First-principles data

[r2SCAN+rVV10] amorphous SiO2 with 4.1 OH per nm², band of the Si-Cl stretch of Cl bonded to Si (mixed with the skeletal bend at SiH bonded to Cl and two O; one mode per cell) at the reacting site after the step O-SiHCl2* + H2O → O-SiHCl(OH)* + HCl (earlier: SiHCl3 binds at O-H and loses Cl as HCl), 1.5 nm² cell (remark: not checked against measurements; one small patch, and a learned potential made the glass; the product may have lower forms; less sure, as it couples to atoms that were held): infrared intensity (per cell, field normal to the surface) = 0.4 km/mol
[r2SCAN+rVV10] (0001)-oriented β-Si3N4 with 6.0 NH2 and 6.0 NH surface species per nm², band of the antisymmetric N-H stretch of weakly hydrogen-bonded NH2 bonded to Si (5 modes per cell) at the reacting site after the step N-H* + MoCl5 → N-MoCl4* + HCl, cell area 1.5 nm² (remark: not checked against measurements; the product may have lower forms): infrared intensity (per cell, field normal to the surface) = 22 km/mol
[DFT-PBEsol] TiN(111), with a full layer of NH in the places of the next N, band of the antisymmetric Ti-N stretch of NH bonded to three Ti (mixed with the skeletal bend at NH bonded to three Ti; 6 modes per cell), 0.9 nm² cell (remark: not checked against measurements; an idealized termination; less sure, as it couples to atoms that were held): infrared intensity (per cell, field normal to the surface) = 0.0 km/mol
[DFT-PBEsol] Si(111), with one H on each top Si atom, band of the Hf-N stretch of N bonded to two C and Hf (mixed with the rock of CH3 bonded to C; skeletal bend at N bonded to two C and Hf; 2 modes per cell) at the reacting site after the step Si-H* + Hf(NEtMe)4 → Si-Hf(NEtMe)3* + HNEtMe, 1.2 nm² cell (remark: not checked against measurements; the product may have lower forms; rough, from few k-points): infrared intensity (per cell, summed over both in-plane directions) = 79 km/mol
[DFT-PBEsol] hydroxylated (-111) surface of monoclinic HfO2 with 2.3 terminal OH/nm² and 2.3 bridging OH/nm², band of the symmetric C-H stretch of CH2 bonded to C and Zn (one mode per cell) at the reacting site after the step O-H* + ZnEt2 → O-ZnEt* + C2H6, cell area 1.3 nm² (remark: not checked against measurements; the product may have lower forms): infrared intensity (per cell, field normal to the surface) = 6.2 km/mol
[DFT-PBEsol] hydroxylated α-Al2O3(0001) surface with 15.3 bridging OH groups per nm², band of the O-H stretch of weakly hydrogen-bonded OH bonded to two Al (mixed with the O-H stretch of hydrogen-bonded OH bonded to two Al; one mode per cell) at the reacting site after the step O-H* + MoF6 → O-MoF5* + HF, cell area 1.4 nm² (remark: not checked against measurements; the product may have lower forms): infrared intensity (per cell, field normal to the surface) = 15 km/mol
[DFT-PBEsol] 4H-SiC(0001) passivated with one OH group per surface silicon, band of the O-H stretch of hydrogen-bonded OH bonded to Si (3 modes per cell) at the reacting site before the step O-H* + SiMe3(NMe2) → O-SiMe3* + HNMe2, cell area 1.0 nm² (remark: not checked against measurements; an idealized termination): infrared intensity (per cell, field normal to the surface) = 24 km/mol
[rev-vdW-DF2] otherwise H-covered Ge(110), band of the antisymmetric Si-H stretch of SiH3 bonded to Si (one mode per cell) at the reacting site after the step Si2H6(g) → Si2H5* + H* (at two bonded surface atoms (bare Ge and bare Ge)), 1.4 nm² cell (remark: not checked against measurements; the product may have lower forms): infrared intensity (per cell, field normal to the surface) = 1.1 km/mol
[r2SCAN+rVV10] AlN(10-10), with one F on each top Al and one H on each top N, band of the Al-F stretch of F bonded to Al (one mode per cell), cell area 0.9 nm² (remark: not checked against measurements): infrared intensity (per cell, field normal to the surface) = 190 km/mol
[DFT-PBEsol] hydroxylated MgO(111), with 13.1 bridging OH per nm², band of the antisymmetric C-H stretch of CH3 bonded to Si (6 modes per cell) at the reacting site after the step O-H* + SiMe3(NMe2) → O-SiMe3* + HNMe2, cell area 0.9 nm² (remark: not checked against measurements; the product may have lower forms): infrared intensity (per cell, field normal to the surface) = 26 km/mol